Simulation summary

Within r²SCAN, an O atom (bonded to 2 Ga and 2 Zn; 2.36 Å from the defect) at an O vacancy (charge +2; the missing O was bonded to 1 Ga and 2 Zn; nearest metals Zn at 1.9 Å, Ga at 2.4 Å, Zn at 2.4 Å, Ga at 2.7 Å and Zn at 2.8 Å) in amorphous gallium-zinc oxide (1:1 Ga:Zn) (remark: such values missed their lab check; a learned potential made the glass) is found to have a ¹⁷O quadrupolar coupling constant C_Q of -2.86 MHz and a quadrupolar asymmetry parameter η_Q of 0.53. Within r²SCAN, an O atom (bonded to 2 In and 2 Ga; 2.78 Å from the defect) at an O vacancy holding one H (charge +1; as H on metal; the missing O was bonded to 1 In and 2 Ga; nearest metals Ga at 1.9 Å, Ga at 2.2 Å, In at 2.8 Å, In at 3.4 Å and In at 3.5 Å) in amorphous In-Ga-Zn-O (In:Ga:Zn = 3:1:1) (remark: such values missed their lab check; a learned potential made the glass) is found to have a ¹⁷O quadrupolar coupling constant C_Q of 2.74 MHz and a quadrupolar asymmetry parameter η_Q of 0.44. Within HSE06 on r²SCAN geometries, an O atom (bonded to 3 In and 1 Ga; 2.88 Å from the defect) at interstitial H (charge -1; as H on metal; nearest metals Zn at 1.6 Å, In at 1.9 Å, Ga at 2.8 Å, In at 2.9 Å and Ga at 3.0 Å) in amorphous In-Ga-Zn-O (In:Ga:Zn = 4:1:1) (remark: such values missed their lab check; a learned potential made the glass; usually not the lowest form at this charge; includes a lasting rearrangement of the glass) is found to have a ¹⁷O quadrupolar coupling constant C_Q of 3.70 MHz. Within HSE06 on r²SCAN geometries, an O atom (bonded to 2 Ga and 1 Zn; 3.36 Å from the defect) at interstitial H (charge -1; as a hydroxyl; nearest metals Ga at 2.5 Å, Zn at 2.5 Å, Zn at 2.6 Å, Ga at 2.7 Å and In at 2.9 Å) in amorphous In-Ga-Zn-O (In:Ga:Zn = 1:3:2) (remark: such values missed their lab check; a learned potential made the glass; metals trap two of the electrons, and in HSE06 such forms are almost never as stable as charge +1; includes a lasting rearrangement of the glass) is found to have a ¹⁷O quadrupolar coupling constant C_Q of 4.60 MHz. Within r²SCAN, an O atom (bonded to 1 In, 1 Ga and 1 Zn; to 2 In, 1 Ga and 1 Zn without the defect; 2.83 Å from the defect) at an O vacancy (charge +2; the missing O was bonded to 1 Ga and 3 Zn; nearest metals Zn at 2.3 Å, Zn at 2.4 Å, Zn at 2.6 Å, Ga at 3.0 Å and Zn at 3.4 Å) in amorphous In-Ga-Zn-O (In:Ga:Zn = 2:1:3) (remark: such values missed their lab check; a learned potential made the glass) is found to have a ¹⁷O quadrupolar coupling constant C_Q of 5.27 MHz and a quadrupolar asymmetry parameter η_Q of 0.57. An O atom (bonded to 3 In and 1 Zn at 2.06 to 2.30 Å) in amorphous In-Zn oxide (In:Zn = 2:1) (defect-free, quenched sample 6) was studied in LAK on r²SCAN geometries (remark: such values missed their lab check; a learned potential made the glass), where its ¹⁷O quadrupolar coupling constant C_Q equals 1.28 MHz. An O atom (bonded to 2 In and 1 Ga; 2.66 Å from the defect) at an O vacancy holding two H (charge +2; as one H on metal and a hydroxyl; the missing O was bonded to 2 In and 2 Zn; nearest metals Zn at 1.9 Å, In at 2.2 Å, In at 2.5 Å, Zn at 2.6 Å and Ga at 3.3 Å) in amorphous In-Ga-Zn-O (In:Ga:Zn = 1:1:2) was studied in HSE06 on r²SCAN geometries (remark: such values missed their lab check; a learned potential made the glass), where its ¹⁷O quadrupolar coupling constant C_Q equals 5.21 MHz. Within r²SCAN, an O atom (bonded to 4 In; to 3 In without the defect; 2.93 Å from the defect) at an O vacancy holding one H (charge -1; as H on metal; the missing O was bonded to 2 In and 2 Zn; nearest metals In at 1.6 Å, In at 2.0 Å, Zn at 2.1 Å, Zn at 3.2 Å and Zn at 3.5 Å) in amorphous In-Ga-Zn oxide (In:Ga:Zn = 5:1:3) (remark: such values missed their lab check; a learned potential made the glass; metals trap two of the electrons, and in HSE06 such forms are almost never as stable as charge +1) is found to have a ¹⁷O quadrupolar coupling constant C_Q of 1.49 MHz and a quadrupolar asymmetry parameter η_Q of 0.43. An O atom (bonded to 1 Ga and 2 Zn; to 2 Ga and 2 Zn without the defect; 3.14 Å from the defect) at interstitial H (charge -1; as a hydroxyl; nearest metals Zn at 2.4 Å, Zn at 2.5 Å, Zn at 2.6 Å, Zn at 2.6 Å and Ga at 3.2 Å) in amorphous gallium-zinc oxide (1:2 Ga:Zn) was studied in HSE06 on r²SCAN geometries (remark: such values missed their lab check; a learned potential made the glass; metals trap two of the electrons, and in HSE06 such forms are almost never as stable as charge +1; includes a lasting rearrangement of the glass), where its ¹⁷O quadrupolar coupling constant C_Q equals 4.64 MHz. An O atom (bonded to 3 Ga; 3.38 Å from the defect) at an O vacancy (charge 0; the missing O was bonded to 4 Ga; nearest metals Ga at 1.5 Å, Ga at 2.0 Å, Ga at 2.3 Å, Ga at 2.4 Å and Ga at 3.3 Å) in amorphous indium-gallium oxide (1:5 In:Ga) was studied in HSE06 on r²SCAN geometries (remark: such values missed their lab check; a learned potential made the glass), where its ¹⁷O quadrupolar coupling constant C_Q equals 5.20 MHz. An O atom (bonded to 1 In and 2 Zn; to 2 In and 2 Zn without the defect; 3.30 Å from the defect) at an O vacancy (charge 0; the missing O was bonded to 2 In and 2 Zn; nearest metals In at 1.7 Å, Zn at 1.7 Å, In at 2.4 Å, Zn at 2.7 Å and Zn at 3.1 Å) in amorphous In-Ga-Zn oxide (In:Ga:Zn = 5:1:6) was studied in r²SCAN (remark: such values missed their lab check; a learned potential made the glass), where its ¹⁷O quadrupolar coupling constant C_Q equals 1.00 MHz and its quadrupolar asymmetry parameter η_Q equals 0.39. An O atom (bonded to 1 Ga and 3 Zn; 3.07 Å from the defect) at an O vacancy (charge +2; the missing O was bonded to 1 In and 3 Zn; nearest metals Zn at 1.9 Å, Zn at 2.4 Å, Zn at 2.4 Å, In at 2.6 Å and Zn at 3.1 Å) in amorphous In-Ga-Zn-O (In:Ga:Zn = 2:1:2) was studied in HSE06 on r²SCAN geometries (remark: such values missed their lab check; a learned potential made the glass; the sign means little, as η is near 1), where its ¹⁷O quadrupolar coupling constant C_Q equals 2.92 MHz. An O atom (bonded to 2 Ga and 1 Zn; 3.37 Å from the defect) at interstitial H (charge -1; as a hydroxyl; nearest metals Ga at 2.3 Å, Zn at 2.5 Å, Zn at 2.8 Å, Ga at 2.9 Å and In at 2.9 Å) in amorphous In-Ga-Zn-O (In:Ga:Zn = 2:3:1) was studied in r²SCAN (remark: such values missed their lab check; a learned potential made the glass; it may ionize in a larger cell; metals trap two of the electrons, and in HSE06 such forms are almost never as stable as charge +1), where its ¹⁷O quadrupolar coupling constant C_Q equals 5.94 MHz and its quadrupolar asymmetry parameter η_Q equals 0.22. Within LAK on r²SCAN geometries, an O atom (bonded to 3 Ga; 3.24 Å from the defect) at an O vacancy with one H 3.6 Å away (charge -1; as H on metal; the missing O was bonded to 1 In and 2 Ga; the metals nearest to the vacant site are In at 1.5 Å, Ga at 1.7 Å, In at 2.5 Å, Ga at 3.0 Å and Ga at 3.3 Å) in amorphous In-Ga oxide (In:Ga = 1:2) (remark: such values missed their lab check; a learned potential made the glass; metals trap two of the electrons, and in HSE06 such forms are almost never as stable as charge +1) is found to have a ¹⁷O quadrupolar coupling constant C_Q of 5.79 MHz. An O atom (bonded to 2 In and 2 Ga; 2.92 Å from the defect) at an O vacancy with one H 2.4 Å away (charge -1; as H on metal; the missing O was bonded to 3 Ga; the metals nearest to the vacant site are Ga at 1.4 Å, Zn at 2.0 Å, Ga at 2.3 Å, Zn at 3.0 Å and Ga at 3.2 Å) in amorphous In-Ga-Zn-O (In:Ga:Zn = 1:2:1) was studied in r²SCAN (remark: such values missed their lab check; a learned potential made the glass; metals trap two of the electrons, and in HSE06 such forms are almost never as stable as charge +1), where its ¹⁷O quadrupolar coupling constant C_Q equals 2.30 MHz and its quadrupolar asymmetry parameter η_Q equals 0.52. Within r²SCAN, an O atom (bonded to 3 Zn; to 4 Zn without the defect; 3.50 Å from the defect) at an O vacancy (charge +2; the missing O was bonded to 1 Ga and 3 Zn; nearest metals Zn at 2.0 Å, Zn at 2.4 Å, Zn at 2.6 Å, Ga at 2.6 Å and Zn at 3.0 Å) in amorphous gallium-zinc oxide (1:5 Ga:Zn) (remark: such values missed their lab check; a learned potential made the glass) is found to have a ¹⁷O quadrupolar coupling constant C_Q of 4.79 MHz and a quadrupolar asymmetry parameter η_Q of 0.32. An O atom (bonded to 1 In and 3 Zn; 3.95 Å from the defect) at interstitial H (charge +1; as a hydroxyl; nearest metals Zn at 2.3 Å, Zn at 2.4 Å, In at 2.6 Å, In at 2.8 Å and In at 2.9 Å) in amorphous indium-zinc oxide (1:3 In:Zn) was studied in r²SCAN (remark: such values missed their lab check; a learned potential made the glass), where its ¹⁷O quadrupolar coupling constant C_Q equals 2.01 MHz and its quadrupolar asymmetry parameter η_Q equals 0.72. Within r²SCAN with semicore states, an O atom (bonded to 1 In and 2 Ga at 1.80 to 2.16 Å) in amorphous indium-gallium oxide (2:1 In:Ga) (pristine structure from quench run 5) (remark: such values missed their lab check; a learned potential made the glass) is found to have a ¹⁷O quadrupolar coupling constant C_Q of 5.27 MHz. An O atom (bonded to 2 In and 1 Zn at 2.00 to 2.10 Å) in amorphous indium-zinc oxide (5:1 In:Zn) (pristine structure from quench run 4) was studied in r²SCAN with semicore states (remark: such values missed their lab check; a learned potential made the glass), where its ¹⁷O quadrupolar coupling constant C_Q equals 3.33 MHz. An O atom (bonded to 4 Zn; to 1 In and 3 Zn without the defect; 2.65 Å from the defect) at an O vacancy holding one H (charge -1; as H on metal; the missing O was bonded to 4 Zn; nearest metals Zn at 1.7 Å, Zn at 1.8 Å, Zn at 2.3 Å, Zn at 3.2 Å and Zn at 3.4 Å) in amorphous indium-zinc oxide (1:2 In:Zn) was studied in r²SCAN (remark: such values missed their lab check; a learned potential made the glass; it may ionize in a larger cell; metals trap two of the electrons, and in HSE06 such forms are almost never as stable as charge +1; includes a lasting rearrangement of the glass), where its ¹⁷O quadrupolar coupling constant C_Q equals 2.72 MHz and its quadrupolar asymmetry parameter η_Q equals 0.51. Within HSE06 on r²SCAN geometries, an O atom (bonded to 1 Ga and 3 Zn; to 1 Ga and 2 Zn without the defect; 3.42 Å from the defect) at an O vacancy holding one H (charge -1; as H on metal; the missing O was bonded to 1 Ga and 2 Zn; nearest metals Zn at 1.2 Å, Zn at 1.8 Å, Ga at 1.9 Å, Zn at 3.3 Å and Ga at 3.8 Å) in underdense amorphous InGaZnO4 of density 5.53 g/cm³ (remark: such values missed their lab check; a learned potential made the glass; it may ionize in a larger cell; metals trap two of the electrons, and in HSE06 such forms are almost never as stable as charge +1) is found to have a ¹⁷O quadrupolar coupling constant C_Q of -2.32 MHz. Within LAK on r²SCAN geometries, an O atom (bonded to 2 Ga and 1 Zn at 1.82 to 2.18 Å) in amorphous In-Ga-Zn-O (In:Ga:Zn = 3:2:1) (pristine structure from quench run 5) (remark: such values missed their lab check; a learned potential made the glass) is found to have a ¹⁷O quadrupolar coupling constant C_Q of 4.50 MHz. Within HSE06 on r²SCAN geometries, an O atom (bonded to 3 Ga; 2.68 Å from the defect) (the lower in coupling of 2 such) at an O vacancy with one H 2.5 Å away (charge -1; as H on metal; the missing O was bonded to 3 Ga; the metals nearest to the vacant site are Ga at 1.1 Å, Ga at 1.6 Å, Ga at 2.5 Å, Ga at 3.1 Å and Ga at 3.4 Å) in Ga2O3 (amorphous) (remark: such values missed their lab check; a learned potential made the glass; metals trap two of the electrons) is found to have a ¹⁷O quadrupolar coupling constant C_Q of -6.29 MHz. Within HSE06 on r²SCAN geometries, an O atom (bonded to 3 Ga and 1 Zn; 3.37 Å from the defect) at interstitial H (charge -1; as a hydroxyl; nearest metals Ga at 2.4 Å, Ga at 2.4 Å, Ga at 2.7 Å, Zn at 2.8 Å and Ga at 3.1 Å) in amorphous gallium-zinc oxide (2:1 Ga:Zn) (remark: such values missed their lab check; a learned potential made the glass; metals trap two of the electrons; includes a lasting rearrangement of the glass) is found to have a ¹⁷O quadrupolar coupling constant C_Q of 2.09 MHz. Within r²SCAN, an O atom (bonded to 2 In and 1 Zn; to 2 In and 2 Zn without the defect; 3.99 Å from the defect) at an O vacancy holding one H (charge -1; as H on metal; the missing O was bonded to 1 In, 1 Ga and 2 Zn; nearest metals Zn at 1.9 Å, Zn at 2.0 Å, Ga at 2.0 Å, In at 2.2 Å and Zn at 2.8 Å) in amorphous In-Ga-Zn-O (In:Ga:Zn = 1:3:6) (remark: such values missed their lab check; a learned potential made the glass; it may ionize in a larger cell; metals trap two of the electrons, and in HSE06 such forms are almost never as stable as charge +1; the sign means little, as η is near 1) is found to have a ¹⁷O quadrupolar coupling constant C_Q of 5.15 MHz and a quadrupolar asymmetry parameter η_Q of 0.94. Within r²SCAN, an O atom (bonded to 2 In and 1 Ga; 2.88 Å from the defect) at interstitial H (charge +1; as a hydroxyl; nearest metals In at 2.5 Å, In at 2.7 Å, In at 2.9 Å, In at 3.0 Å and In at 3.1 Å) in amorphous indium-gallium oxide (3:1 In:Ga) (remark: such values missed their lab check; a learned potential made the glass) is found to have a ¹⁷O quadrupolar coupling constant C_Q of 5.79 MHz and a quadrupolar asymmetry parameter η_Q of 0.38. An O atom (bonded to 2 In, 1 Ga and 1 Zn; 2.86 Å from the defect) at interstitial H (charge +1; as a hydroxyl; nearest metals Zn at 2.5 Å, In at 2.6 Å, Zn at 2.7 Å, Ga at 2.9 Å and Zn at 2.9 Å) in amorphous In-Ga-Zn-O (In:Ga:Zn = 2:1:1) was studied in HSE06 on r²SCAN geometries (remark: such values missed their lab check; a learned potential made the glass; includes a lasting rearrangement of the glass), where its ¹⁷O quadrupolar coupling constant C_Q equals -1.54 MHz. Within r²SCAN, an O atom (bonded to 3 Ga and 1 Zn; 2.83 Å from the defect) at an O vacancy with one H 2.1 Å away (charge -1; as H on metal; the missing O was bonded to 3 Ga; the metals nearest to the vacant site are Ga at 1.5 Å, Ga at 1.7 Å, Ga at 2.5 Å, Ga at 3.5 Å and Zn at 3.5 Å) in amorphous Ga-Zn oxide (Ga:Zn = 5:1) (remark: such values missed their lab check; a learned potential made the glass; metals trap two of the electrons) is found to have a ¹⁷O quadrupolar coupling constant C_Q of 3.40 MHz and a quadrupolar asymmetry parameter η_Q of 0.89. Within r²SCAN, an O atom (bonded to 1 In and 2 Ga; 2.90 Å from the defect) at an O vacancy with one H 3.4 Å away (charge -1; as H on metal; the missing O was bonded to 3 In and 1 Ga; the metals nearest to the vacant site are In at 1.5 Å, In at 2.0 Å, Ga at 2.2 Å, In at 3.3 Å and Ga at 3.6 Å) in amorphous indium-gallium oxide (1:1 In:Ga) (remark: such values missed their lab check; a learned potential made the glass; metals trap two of the electrons, and in HSE06 such forms are almost never as stable as charge +1) is found to have a ¹⁷O quadrupolar coupling constant C_Q of 4.90 MHz and a quadrupolar asymmetry parameter η_Q of 0.22. An O atom (bonded to 4 Zn at 1.91 to 2.14 Å) in amorphous indium-zinc oxide (1:5 In:Zn) (pristine structure from quench run 4) was studied in LAK on r²SCAN geometries (remark: such values missed their lab check; a learned potential made the glass), where its ¹⁷O quadrupolar coupling constant C_Q equals -2.10 MHz. An O atom (bonded to 1 In and 2 Ga at 1.83 to 2.44 Å) in amorphous In-Ga-Zn-O (In:Ga:Zn = 1:4:1) (pristine structure from quench run 4) was studied in LAK on r²SCAN geometries (remark: such values missed their lab check; a learned potential made the glass), where its ¹⁷O quadrupolar coupling constant C_Q equals 5.51 MHz.